We ran r2SCAN meta-GGA on an N dangling-bond site backed by two Si with F added, close to the Si3N4/polar-Al0.25Ga0.75N interfaces (1.8 Å into amorphous Si3N4 from interface 2 (N face, (000-1), of Al0.25Ga0.75N)) (remark: one site in one model; the site was built around H, so may be tight; a lower structure may be missing; the passivant doesn't stay bonded at the defect; the defect moves or rebonds away from this site; not checked against measurements) and found that its energy cost of removing the bound F as a free atom with E_F at mid-gap of Al0.25Ga0.75N is 2.72 eV and its binding energy with respect to free atomic fluorine for a Fermi level at the Al0.25Ga0.75N conduction-band edge (positive means favourable) is 4.17 eV.

When the Sc_Hf–W_Hf pair in baddeleyite-type HfO2 (charge +2, spin 1/2, about C1 symmetry, nucleus: O with 3 Hf at 2.03 to 2.16 Å, 2.75 Å from the atom with the most spin) is calculated with r²SCAN on HSE06 geometries (remark: in a test radical the isotropic part was over 25% off the all-electron value), the ¹⁷O Fermi contact term is -13.1 MHz and the ¹⁷O anisotropic hfi parameter (A∥ − a)/2 is -13.5 MHz.

When the reaction Zn-O + HF → Zn-F + H-O of one molecule with one Zn-O bond in ZnSnO3 glass (at one 2.07 Å bond picked for a low transition state, with the attacked Zn bonded to 4 O, and the leaving O to 3 Zn and 1 Sn at angles of 97°, 111° and 125° to the bond, in the product) is calculated with r²SCAN+rVV10 (remark: a learned potential made the glass; other bonds change too; the molecule falls apart with no barrier), the interatomic distance from the attacked Zn center to the leaving-group O is 3.86 Å, the distance of the molecule's fluorine atom from the attacked zinc atom is 2.25 Å, the separation between the incoming molecule's F and the transferred H is 1.39 Å and the internuclear distance r from the migrating H to the leaving-group O is 1.03 Å.

We ran r2SCAN meta-GGA on a Ga atom (bonded to 4 O; to 5 O without the defect; 2.91 Å from the defect) at interstitial H (charge -1; as a hydroxyl; nearest metals Zn at 2.4 Å, Zn at 2.5 Å, Ga at 2.6 Å, Zn at 2.7 Å and Ga at 2.9 Å) in non-crystalline Ga-Zn oxide of metal composition Ga:Zn = 1:1 (remark: such values missed their lab check; a learned potential made the glass; metals trap two of the electrons; the sign means little, as η is near 1) and found that its ⁷¹Ga quadrupolar coupling constant C_Q is 14.3 MHz and its η (EFG) is 0.94.

We ran PBEsol on HSE06 geometries on the As_Ga–V_Ga pair in zinc-blende GaAs (space group F-43m, cubic) (charge -2, spin 1/2, about Cs symmetry, nucleus: Ga with 4 As at 2.45 to 2.46 Å, 10.23 Å from the atom with the most spin, mean of 2 alike) (remark: the isotropic part lacks core polarization) and found that its A_iso(⁶⁹Ga) is 64.0 MHz and its Ga-69 dipolar hyperfine constant A_dip (A∥ = A_iso + 2A_dip) is 1.31 MHz.

We ran PBEsol on r²SCAN geometries on an excess Sb atom in non-crystalline W2C (optimized from starting points in the largest free-volume pockets, avg. over sites) (remark: the same calculation in r2SCAN missed its lab check; a learned potential made the glass; other atoms move most in some hops; an estimate, as the glass settled further at some sites; single hops understate the barrier to diffusion) and found that its E_sol at the TS of the minimum-barrier hop (vs. bulk Sb) is 4.78 eV.

When hydrolytic cleavage of the indium–phosphorus bond of the InP model compound In(OH)2(H2O)-PH2 by H2O in an aqueous medium (pure-water hydrolysis, 4 explicit water molecules added) is calculated with ωB97M-V/SMD//B3LYP-D4 (remark: this method missed its lab check; includes the metal's uptake of water; the metal may hold too few waters), the electronic energy of the intermediate relative to the separated reactants (with the bond whole and no new group other than water on the metal) is -34.7 kJ/mol and the ΔE_elec of the In–P bond-breaking transition state TS2 vs. separated reactants is -34.5 kJ/mol.

When an ordered monolayer of the thiol C11H25NS (R-SH → RS* + ½ H2, R = 11-aminoundecyl) on adsorbate-free Ir(111) surface (4.49 molecules/nm², 2 per cell) is calculated with rev-vdW-DF2 (remark: this kind of calculation missed its lab check; such tilts were far too large), the mean chain tilt from the substrate normal is 39 °.

When a Ga atom (bonded to 4 O; 3.23 Å from the defect) at interstitial H (charge +1; as a hydroxyl; nearest metals Zn at 2.4 Å, Ga at 2.5 Å, Zn at 2.6 Å, Zn at 2.6 Å and Zn at 2.8 Å) in amorphous Ga-Zn oxide (Ga:Zn = 1:5) is calculated with HSE06 on r²SCAN geometries (remark: such values missed their lab check; a learned potential made the glass; includes a lasting rearrangement of the glass), the ⁷¹Ga quadrupolar coupling constant C_Q is -5.0 MHz.

When the Mn_Cu-F_i pair in tetragonal CuAl2 (space group I4/mcm, tetragonal) (θ structure, 96-site cell, d = 3.31 Å, 1 host atom neighbouring both, F with 2 Al neighbours) is calculated with r2SCAN meta-GGA, the excess relaxation volume of the pair over the two separated defects combined is 0.1 Å^3, the maximum displacement d_max of the host atoms is 0.45 Å, the nearest Mn–Cu separation is 2.42 Å, the Mn off-site displacement is 0.04 Å and the nearest F–Al separation is 1.77 Å.

We ran PBEsol on rescaled r²SCAN geometries on one argon atom introduced into the amorphous MoN structure (mean over cells, most stable site half filled in equilibrium with ideal Ar gas) (remark: not checked against measurements; the glass itself settled at a site, which makes this unsure; a most stable site has a host atom moved to another place, and a lower one may have been missed; a site's energy may be too low, if the glass itself settled; a learned potential made the glass) and found that its log₁₀ P (gas pressure P in bar) at 25 °C is 64.4, its log₁₀ P (gas pressure P in bar) at 100 °C is 52.7 and its log₁₀ P (gas pressure P in bar) at 400 °C is 32.1.

We ran rev-vdW-DF2 on CH2CH2OH on Cl-precovered Ru(0001) (5.9 Cl/nm²) (lateral cell area: 1.02 nm²) and found that its net charge of the adsorbed species by Bader analysis is -0.16 e, its ΔΦ (after minus before adsorption) is -0.20 eV and its highest harmonic vibrational frequency of the adsorbate is 3123 cm-1.

When the Al_i defect in wurtzite AlN (space group P6_3mc, hexagonal) (total spin moment of 1 μB in the +2 charge state and 0 μB in the +1 charge state) is calculated with HISS (remark: one charge is never the lowest (negative U)), the mass-weighted displacement ΔQ between charge states +2 and +1 is 3.87 amu^½ Å and the maximum ionic displacement between the +2 and +1 charge states is 0.50 Å.

When the reaction SiH2(g) + Cl* → SiH2Cl* (insertion in a surface bond) at a surface Ge atom on Ge(001)-(2×1):Cl (lateral cell area of 2.56 nm²) is calculated with rev-vdW-DF2//r²SCAN+rVV10 (remark: not checked against measurements; a barrierless path may exist; a lower path may exist; a structure isn't fully relaxed; other bonds change too), the E_TS relative to separated reactants is -0.90 eV.

When Te on As's site in Al4Sb3As (space group P-43m) (an ordered alloy) is calculated with r²SCAN+rVV10 with HSE06 band edges (remark: a further charge may be stable; this method missed its lab check), the highest stable charge state is 1 e and the lowest stable net charge is 0.00 e.

When HF2⁻-induced Si-H bond rupture in the SiH(CH3)2-H cluster of hydrogen-rich SiC or SiCO in water (adduct-free direct pathway, 1 M etchant, 3 added explicit waters) is calculated with ωB97M-V/SMD//B3LYP-D4 (remark: this method missed its lab check), the Gibbs energy of activation at 25 °C taken as the largest increase from the reactants or any preceding minimum is 83.7 kJ/mol, the log10(k_Eyring/s⁻¹) per bond at 25 °C with 1 mol/L etchant is -1.9 and the per-bond log_10(k_TST/L mol⁻¹ s⁻¹) at 25 °C in the dilute limit is -1.9.

When an O vacancy holding one H in amorphous In-Sn-Zn oxide (In:Sn:Zn = 1:1:1) (mean over sites) is calculated with HISS (remark: a learned potential made the glass; not checked against measurements; in r2SCAN it would probably ionise first at some sites), the smallest single-jump barrier for metal-bonded H to form a hydroxyl group, charge state +1 is 1.44 eV and the E_a,min of a single metal-to-metal H hop, q = +1 is 2.18 eV.

When a single Ir adatom at a close-packed step of Pt(100) is calculated with transition-state theory on PBEsol with r²SCAN+rVV10's prefactor (remark: the same calculation in r2SCAN+rVV10 missed its lab check on barriers; the adatom is metastable, as it's lower once it enters or rearranges the surface; functionals disagree on its spin; the prefactor is assumed, and may be tenfold off), the push-out rate per path for descending the step at 25 °C is 270 s⁻¹, the push-out rate per path for descending the step at 100 °C is 27000 s⁻¹, the push-out rate per path for descending the step at 250 °C is 5.1e+06 s⁻¹ and the push-out rate per path for descending the step at 400 °C is 9.3e+07 s⁻¹.

We ran RPBE on r²SCAN geometries on the Nb_i defect in hexagonal Ti3SiC2 (space group P6_3/mmc, hexagonal) (remark: not checked against measurements; a lower, disordered structure isn't counted; it pushes an atom of Ti off its site) and found that its dissolution energy of Nb, referenced to bulk Nb is 2.47 eV.

When tin diffusion via vacancies in hexagonal Pd2Si (space group P-62m, hexagonal) (replacing palladium, with a palladium-site vacancy as its partner) is calculated with r2SCAN meta-GGA (remark: not checked against measurements; an upper bound; activation energies built on it missed their lab check), the migration energy in the (001) plane is 1.33 eV and the highest saddle-point energy for solute jumps, relative to the most stable solute–vacancy pair is 0.59 eV.

When an O atom (bonded to 3 In and 1 Zn; 2.98 Å from the defect) at an O vacancy with one H 2.8 Å away (charge -1; as H on metal; the missing O was bonded to 2 In and 1 Zn; the metals nearest to the vacant site are In at 1.8 Å, Zn at 1.9 Å, In at 2.5 Å, Zn at 2.7 Å and In at 3.6 Å) in amorphous In-Zn oxide (In:Zn = 5:1) is calculated with r2SCAN meta-GGA (remark: not checked against measurements; a learned potential made the glass; it may ionize in a larger cell; metals trap two of the electrons, and in HSE06 such forms are almost never as stable as charge +1; without the cell's charged background, about 0.2 eV higher per unit of positive charge; with the core hole its sign may differ), the initial-state ΔBE(O 1s) vs. the O mean in the defect-free film is -0.14 eV and the O 1s binding energy shift in the initial-state approximation, relative to the same atom without the defect is 0.33 eV.

When the reaction SiCl2F2* → SiCl2F* + F* on Si-terminated HfSi(210) (axes b < c < a) is calculated with harmonic transition-state theory on rev-vdW-DF2 (remark: this method missed its lab check on barriers; DFT didn't follow the whole path), the log10 k_f(200 °C) in s⁻¹ is 8.6, the log10 k_f(300 °C) in s⁻¹ is 9.2, the log10 k_f(400 °C) in s⁻¹ is 9.6, the log10(k_rev/s⁻¹) at 300 °C, per site at unit coverages is -5.9 and the common logarithm of the reaction probability per molecule striking the surface from the gas at 300 °C is -2.7.

When the formation of neutral [Mg(C2H6O7P2)(H2O)4] and H⁺ from the [Mg(C2H7O7P2)(H2O)4]⁺ cation in water (ligand, in any protonation state: 1-hydroxyethane-1,1-diphosphonate) is calculated with LC-ωPBE-D3(BJ)/SMD//B3LYP-D4 with no outer waters and a literature proton hydration energy (remark: the same calculation in ωB97M-V/SMD missed its lab check; the method's mean absolute error on like measurements is 4.1 log units), the acid dissociation constant (pKa) at 25 °C is 0.8.

When a surface O atom (bonded to 3 Zr, and to W of the adsorbate; 0.8 Å below the adsorbate-free surface's top heavy atom) beside intact adsorbed WF6 on OH-terminated m-ZrO2(-111) (4.5 bridging OH nm⁻²) (surface concentration Γ = 0.75 nm⁻²) is calculated with r²SCAN ΔSCF on r²SCAN+rVV10 geometries (remark: its lab check passed, but had no case like this; a bond of the surface opens), the O 1s core ionization energy (relative to the vacuum level of the surface with no adsorbate, calibrated using one experimental peak) is 535.54 eV, the O 1s relative binding energy (substrate line set to zero) is 0.88 eV, the O 1s initial-state shift vs. the substrate line is 0.78 eV and the final-state component of the O 1s CLS (referenced to the substrate line) is 0.10 eV.

When the second transition state in the aqueous cleavage of the Ge-Ge bond of GeH(OH)2-GeH3 (a cluster model of germanium) by water (helped by NH3) (3 further explicit waters, etchant at 1 mol/L, associative path; at this point: Ge-Ge breaks) is calculated with B3LYP-D4/C-PCM, the interatomic distance r(Ge-Ge) for the bond to the departing group is 3.385 Å and the magnitude of the imaginary vibrational frequency is 56 cm-1.

We ran r2SCAN meta-GGA on SiGe (F-43m) with V on 6.25% of the Ge sites (1.5×10²¹ cm⁻³) (ordered alloy, periodic array of neutral dopants, at the undoped r2SCAN lattice, no spin-orbit coupling) (remark: not checked against measurements) and found that its magnetic moment per impurity atom is 2.33 μB, its local magnetic moment of V is 2.02 μB and its magnetization on the sites adjacent to V is -0.09 μB.

When gaseous PMe2(OSiMe3) (name: dimethyl(trimethylsiloxy)phosphine) is calculated with CCSD(T)//ωB97X-D3(BJ) (remark: not checked against measurements), the first vertical ionization energy is 8.41 eV and the AIE is 7.50 eV.

We ran transition-state theory with Eckart tunneling on ωB97M-V//ωB97X-D3(BJ) on the gas-phase protolysis Ru(acac)3 + HI → Ru(acac)2I + Hacac (Hacac: acetylacetone (enol), acac: acetylacetonate) (remark: this method missed its lab check on rates) and found that its base-10 logarithm of the high-pressure-limit probability of reaction per collision at 100 °C is -13.1, its base-10 logarithm of the high-pressure-limit probability of reaction per collision at 200 °C is -11.4, its base-10 logarithm of the high-pressure-limit probability of reaction per collision at 300 °C is -10.2 and its base-10 logarithm of the high-pressure-limit probability of reaction per collision at 400 °C is -9.4.

When an O atom (bonded to 1 In, 1 Ga and 1 Zn; 3.73 Å from the defect) at two interstitial H from a split H2 (charge 0; as one H on metal and a hydroxyl; the metals nearest to either H are Zn at 1.9 Å, In at 1.9 Å, Ga at 2.4 Å, In at 2.5 Å and Zn at 3.2 Å) in low-density a-InGaZnO4 (ρ = 4.75 g/cm³) is calculated with r2SCAN meta-GGA (remark: such values missed their lab check; a learned potential made the glass), the ¹⁷O QCC (C_Q) is 4.52 MHz and the η (EFG) is 0.78.

We ran r²SCAN+rVV10 on a free-standing (110) slab of monoclinic (P21/c) Hf0.5Zr0.5O2 with 8 cation layers (alternating Hf and Zr planes, 1 × (2 N substituted for 3 O) per 38 Å² cell on each surface) (remark: not checked against measurements) and found that its separation of cation layers 7 and 8 (layer 1 at the face with the higher vacuum level) is 1.439 Å.

When the reaction Rh(MeCp)(chd)* → Rh(MeCp)* + chd* on Rh(211) precovered with 7.9 O per nm² (1.78 nm² cell, chd: 1,3-cyclohexadiene) is calculated with rev-vdW-DF2 (remark: this method missed its lab check on clean surfaces' barriers; the barrier may be too high, as the path starts above the reactants' lowest state; the surface itself rearranges; the layer rearranges into a higher form than its reference, and a lower one may exist; it binds differently on the clean surface; the clean surface's value is doubtful), the ΔE_TS relative to the clean surface (gas-phase reference for both) is 2.79 eV.

When an extra H atom in amorphous Ru37Ta37N26 (in one cell, at the highest saddle of the easiest endless path, with nearby atoms Ru 1.68, Ru 1.69, Ta 1.89 Å away, without zero-point energy) is calculated with PBEsol on rescaled r²SCAN geometries (remark: not checked against measurements; for H in metallic glasses such barriers are mostly above the measured ones; a learned potential made the glass), the E_a,perm (per atom, vs. H2 gas) is 0.34 eV and the diffusion barrier is 0.83 eV.